First-principles data

compound; symmetry; functional; result
cubic AlAcO₃; Pm-3m, #221; r²SCAN; "electronic dielectric constant 4.14; lowest zone-center optical phonon frequency 179 1/cm; highest zone-centre vibrational frequency including the LO shift 682 1/cm"
trigonal PbLiI₃(11-20) surface; P3m1, #156; band alignment in G0W0 (on r2SCAN's bands); "ionisation potential of the most stable crystal face from one-shot GW 7.44 eV; E_vac − E_CBM (G_0W_0) 3.95 eV"